First-principles data

Formula, Space group, Functional, Remark, "E_mix (ref. Rb₆OTe₂ and K₆OTe₂, both Fm3̄m) [meV/atom]"
Rb₄K₂OTe₂, "I4/mmm, no. 139", HSE06, doubtful: it includes the strain energy of another functional's geometry, 3.134